Calculated properties

r²SCAN+D3(BJ) predicts that BaAs2 [P6/mmm] has a density of states within about 0.2 eV of the Fermi level of 0.453 states/eV per atom and a mean Fermi velocity of 3.870 10⁵ m/s.

PET-MAD-S 1.6 (machine-learned potential) gives Na1 O6 Sc1 Se2 [Pnma] (sheared by +4.5% between the [010] and [100] axes) an energy relative to the unstrained cell of -1.117 meV/atom and a shear stress of 0.692 GPa.